Compound; Symmetry; System; Theory; Remark; Result
CH3CHCHN(CH2)CH2(ads) → CH2CHCHN(CH2)CH2(ads) + H(ads) on Si-terminated NiSi2(111); -; -; rev-vdW-DF2; not checked against measurements; energy change of the surface reaction, each species adsorbed on its own 0.62 eV
TiSi; Pnma; stoichiometric crystal; RPBE + transition-state theory with r2SCAN vibrations; "the same calculation in r2SCAN missed its lab check on diffusion in compounds; leaves out a mechanism that could be faster; a lower path may exist"; "local Arrhenius slope at 300 °C, as an activation energy, of the net-transport (not tracer) diffusivity of Ti in the a direction 5.20 eV; log10 of the mass-transport (non-tracer) diffusion coefficient of Ti along the a axis in cm²/s at 100 °C -68.9; log10 of the mass-transport (non-tracer) diffusion coefficient of Ti along the a axis in cm²/s at 300 °C -44.3; log10 of the mass-transport (non-tracer) diffusion coefficient of Ti along the a axis in cm²/s at 400 °C -37.5"